Task: estimate the DFT (r2SCAN) result for the (111) surface of Sn3Ge [Pmma].
Answer: surface energy 0.7 J/m²

Task: estimate the DFT (PBEsol) result for the (110) surface of Ni2Pd4In [Cmmm].
Answer: surface energy 1.9 J/m²

Task: estimate the DFT (r2SCAN) result for CsRa4B3N6(211) [Im-3m].
Answer: surface energy 0.5 J/m²

Task: estimate the DFT (r2SCAN) result for K3AsSe2S2(111) [Pnma].
Answer: surface energy 0.2 J/m²

Task: estimate the DFT (r2SCAN) result for ZnGa2Sb2Te(011) [Imm2].
Answer: surface energy 0.6 J/m²

Task: estimate the DFT (r2SCAN) result for the (010) surface of Ti3NbFe6Sb4 [Cmm2].
Answer: surface energy 1.5 J/m²

Task: estimate the DFT (r2SCAN) result for MgV6O15(201) [Cm].
Answer: surface energy 0.4 J/m²

Task: estimate the DFT (r2SCAN) result for the (012) surface of MnPdPt [Pnma].
Answer: surface energy 1.9 J/m²

Q: What does r2SCAN+rVV10 give for the (100) surface of NiTe2 [Pnnm] (no spin)?
A: The surface energy is 0.3 J/m².

Q: What does r2SCAN+U give for RbAgNiF6(100) [F-43m] (remark: may be polar)?
A: The surface energy is 0.4 J/m².

Task: estimate the r2SCAN+rVV10 result for zinc-blende mercury selenide(100).
Answer: surface energy 0.2 J/m²

Q: What does DFT (r2SCAN) give for Li3Fe2IrAs3(001) [Pmmn]?
A: The surface energy is 0.4 J/m².

Q: What does DFT (r2SCAN) give for Li2Hf2IrPtAlSn(110) [I2_12_12_1] (remark: may be polar)?
A: The surface energy is 1.8 J/m².

Task: estimate the DFT (r2SCAN) result for the (01-18) surface of CaMgZr2N4 [R-3m].
Answer: surface energy 1.1 J/m²

Task: estimate the DFT (r2SCAN) result for Fe2Ru2CuGa7(11-1) [C2].
Answer: surface energy 1.3 J/m²

Q: What does DFT (r2SCAN) give for the (010) surface of Li2Mn2GeO5 [Cm]?
A: The surface energy is 0.8 J/m².

Q: What does r2SCAN+rVV10 give for Cu3BeTe4(112) [I-42m]?
A: The surface energy is 0.5 J/m².

Q: What does DFT (r2SCAN) give for SrMn2Co2Al2Ge2(001) [I4mm]?
A: The surface energy is 1.0 J/m².

Task: estimate the DFT (r2SCAN) result for BaBe3O4(10-11) [P-62c].
Answer: surface energy 1.2 J/m²

Q: What does r2SCAN+rVV10 give for La3GdO(100) [Pm-3m]?
A: The surface energy is 1.0 J/m².

Q: What does DFT (r2SCAN) give for TaRuAs(112) [Pnma]?
A: The surface energy is 1.6 J/m².

Task: estimate the DFT (r2SCAN) result for Sn2Ge(31-2) [C2/m].
Answer: surface energy 0.8 J/m²

Task: estimate the DFT (r2SCAN) result for Ba3Sr6La6Al6Re4O35(20-1) [C2/m].
Answer: surface energy 1.4 J/m²

Q: What does DFT (r2SCAN) give for Cu2OsRe3S8(001) [I-42m]?
A: The surface energy is 0.6 J/m².

Task: estimate the DFT (r2SCAN) result for Cr2WO7(111) [Cm] (remark: perhaps lowered by a distortion).
Answer: surface energy 0.2 J/m²

Task: estimate the DFT (r2SCAN) result for the (01-15) surface of Ba2Mg(NH2)6 [R-3].
Answer: surface energy 0.1 J/m²

Task: estimate the DFT (r2SCAN) result for Li2La2Ge3(112) [Cmcm].
Answer: surface energy 0.9 J/m²

Q: What does DFT (r2SCAN) give for the (100) surface of ScAuGe [F-43m]?
A: The surface energy is 1.3 J/m².

Task: estimate the DFT (r2SCAN) result for Fe9Co4(231) [I4/m].
Answer: surface energy 2.7 J/m²

Q: What does DFT (r2SCAN) give for Er2Fe6Co6P7(12-31) [P-6]?
A: The surface energy is 1.8 J/m².

Q: What does r2SCAN+rVV10 give for SnGeTe2(111) [Pm]?
A: The surface energy is 0.4 J/m².

Task: estimate the DFT (r2SCAN) result for MnGaAl2As4(114) [I-42m].
Answer: surface energy 0.8 J/m²